First-principles data

We ran PBE+D3 on Al<sub>2</sub>GaInO<sub>6</sub> (R3) (remark: doubtful: it includes the strain energy of another functional's geometry) and found that its E<sub>mix</sub> (ref. InAlO<sub>3</sub> and GaAlO<sub>3</sub>, both R32) is 4.865 meV atom⁻¹.